Calculated properties

crystal; symmetry; theory; CIELAB lightness; a* coordinate in CIELAB color space; yellowness (b*); CIELAB chroma C*
PdInGa2; Cmcm; r2SCAN meta-GGA; 88; 0.00; -1; 1
Sr3In8Ge3; Immm; r2SCAN meta-GGA; 85; 0.00; -1; 1
ZrNb5Mo6; Immm; r2SCAN meta-GGA; 79; 3; -1; 3
SrRuGe3; P63/mmc; r2SCAN meta-GGA; 77; 2; -4; 5
Hf3Zr2; Cmcm; r2SCAN meta-GGA; 82; -3; 1; 3
Cs3Tl2Br7; I4/mmm; r2SCAN+rVV10; 41; -6; 7; 9
Sr3Au4Sb4; Immm; r2SCAN+rVV10; 72; -1; 2; 2
tau-boride Ni20Al3B6; -; r2SCAN meta-GGA; 78; 0.00; 9; 9
CsCl-type SmCd; Pm-3m; r2SCAN meta-GGA; 76; -1; 4; 4
La2CuAg3; Fmmm; r2SCAN meta-GGA; 81; 2; 11; 11
La2YMg6; P6/mmm; r2SCAN meta-GGA; 86; -2; 3; 4
TiW3; Fm-3m; r2SCAN meta-GGA; 78; -1; 2; 3
Mn2NiCuN; P4/mmm; r2SCAN meta-GGA; 74; -6; 0.00; 6
CuNb4S8; P63/mmc; r2SCAN meta-GGA; 64; -1; -8; 8
Cu6GaSn; P-6m2; r2SCAN meta-GGA; 75; -2; -7; 7
Ta2MnCo; Fm-3m; r2SCAN meta-GGA; 77; -1; -2; 2
Mg4ZnIn7; P-3m1; r2SCAN meta-GGA; 94; 0.00; -1; 1
FePd6Ag; P4/mmm; r2SCAN meta-GGA; 86; -1; 3; 3
LiGe; I41/a; r2SCAN meta-GGA; 77; -1; 2; 2
AgTi2S4; Fd-3m; r2SCAN meta-GGA; 65; 3; -6; 7
PdAu2Zn; I4/mmm; r2SCAN meta-GGA; 83; 0.00; 10; 10
Ca3SbP; Pmma; r2SCAN+rVV10; 67; -2; -1; 2
EuNi12B6; R-3m; r2SCAN meta-GGA; 79; 0.00; 7; 7
Ti2SbP; R3m; r2SCAN meta-GGA; 75; 0.00; 2; 2